ωB97X-D3(BJ) run on the gas-phase reaction MoO2Br2 + Si(OOH)(OSiH3)3 → MoO(OOSi(OSiH3)3)(OH)Br2, second reactant: a molecular model of a hydroperoxide; surface modeled: silica (remark: the new group bends back onto the metal, which a surface may not allow) finished: change in zero-point energy on reaction = 6.3 kJ/mol